DFT results

triclinic Cu$_3$Nb$_2$O$_8$ in P$\bar{1}$ | r²SCAN | ratio of bulk to shear moduli (K/G) 2.18 | speed of longitudinal sound waves 5.82 km/s | shear-wave speed c$_s$ 3.10 km/s | Debye-averaged speed of sound 3.47 km/s | T$_{Debye}$ 457 K | minimum phonon thermal conductivity 1.3 W/(m K)
trigonal Pd$_2$Au$_7$ in P$\bar{3}$1m | r²SCAN (remark: metallic, and in good metals electrons carry most of the heat) | ratio of bulk to shear moduli (K/G) 5.55 | speed of longitudinal sound waves 3.39 km/s | shear-wave speed c$_s$ 1.29 km/s | Debye-averaged speed of sound 1.47 km/s | T$_{Debye}$ 170 K | minimum phonon thermal conductivity 0.51 W/(m K)